HSE06+D3 run on cesium cerium oxide Cs2CeO3 [Cmc2_1] finished: theoretical bandgap energy = 4.09 eV
DFT-HSE06 run on CuInGeSe4 [I-4] finished: theoretical bandgap energy = 1.73 eV [experiment: CuInGeSe4 (tetragonal): band gap = 1.3 eV]
DFT-HSE06 run on iron niobium sulfide FeNbS3 [P2_1/m] finished: theoretical bandgap energy = 0.46 eV
DFT-HSE06 run on Sr2ScCrAsO3 [P4/nmm] finished: theoretical bandgap energy = 0.00 eV
DFT-r2SCAN run on Li5Sr2Pd5 intermetallic [Pmmm] finished: theoretical bandgap energy = 0.00 eV
HSEsol run on strontium magnesium titanium oxide Sr7MgTi12O32 [Cm] finished: theoretical bandgap energy = 4.30 eV
DFT-HSE06 run on chromium hafnium zirconium oxide CrHf7Zr8O32 [I-42m] finished: theoretical bandgap energy = 4.08 eV
r2SCANh run on Ag16HgCd7Si8S32 [Cm] finished: theoretical bandgap energy = 2.07 eV
B3LYP run on copper aluminum vanadium oxide Cu8Al7VO16 [R-3m] finished: theoretical bandgap energy = 3.17 eV
DFT-r2SCAN run on La4Ni3Au intermetallic [Pmm2] finished: theoretical bandgap energy = 0.00 eV
DFT-r2SCAN run on Ba2Zn2(PO4)2(SeO3) [P2_1/c] finished: theoretical bandgap energy = 5.18 eV
DFT-HSE06 run on silver chromium fluoride Ag26CrF27 [Fm-3m] finished: theoretical bandgap energy = 0.00 eV